Simulation summary

TiSiC2 (P63mc) (+1.5% (0001) biaxial strain) was studied in PET-MAD-S 1.6 (machine-learned potential), where its energy relative to the unstrained cell equals 6.282 meV/atom and its mean in-plane stress, positive in tension equals 5.620 GPa.
Within MACE-MPA-0 (machine-learned potential), a two-dimensional (2D) nanosheet of TiSnS4 (cell parameters taken from ZrSnS4) (remark: without LO-TO splitting) is found to have a top optical phonon of 281 cm⁻¹.
Within LAK, CdHgSSe (R3m) is found to have an energy of formation of -0.46 eV per atom.
AuNi3 (R-3m) was studied in EAM (force field), where its bulk modulus equals 131 GPa.
A sheet of Bi3AsSe6 (+2.4% uniaxial strain along a shortest lattice vector) was studied in PBE0@PBE (remark: doubtful), where its electron affinity equals 4.89 eV.
Within Stillinger-Weber (force field), CdHg2S3 (P3m1) is found to have a volume of 25.0 Å³ per atom.
Mg2PbSi (P63/mmc) was studied in revPBE, where its density of states within about 0.2 eV of the Fermi level equals 0.546 states/eV per atom.
Pb2TiSnO6 (P4/mmm) was studied in MACE-MPA-0+D3(BJ) (machine-learned potential), where its lowest optical phonon at the zone centre (negative if imaginary) equals -214.1 cm⁻¹.
Within PBE, In3Al2BP6 (Cm) is found to have an energy of formation of -0.22 eV per atom.
Within PBE, Ni2SeS (P-6m2) is found to have a density of states within about 0.2 eV of the Fermi level of 0.654 states/eV per atom and a mean Fermi velocity of 3.465 10⁵ m/s.
ordered TlBr0.5I0.5 (P4/mmm) was studied in PBE, where its bulk modulus equals 15 GPa.
rhombohedral LaGaO3 (+0.75% strain applied along the [0001] axis) was studied in PBE, where its mean transverse strain equals -0.166 %.
Within PBEsol, Hf2NiCu (Amm2) ((001) biaxial strain, ε_∥ = +1%, ε_⊥ = 0) is found to have a mean distance to the nearest neighbour of 2.632 Å, a shortest distance from Cu to its first shell of neighbours of 2.568 Å and a longest distance from Cu to its first shell of neighbours of 2.737 Å.
ordered Sn0.5Ge0.5S (P4mm) was studied in rVV10, where its lowest optical phonon at the zone centre (negative if imaginary) equals -89.17 cm⁻¹.
Within PBE+D3, Ge2SiN4 (R3m) (+0.75% biaxial strain in the (0001) plane) is found to have a mean electron mass of 0.37 electron masses.
Zn3SSeTe (P3m1) (+1.5% biaxial strain in the (0001) plane) was studied in LDA (remark: doubtful: the gap is so narrow that the bands may be inverted), where its hole mass (harmonic mean over directions) equals 0.153 m_e.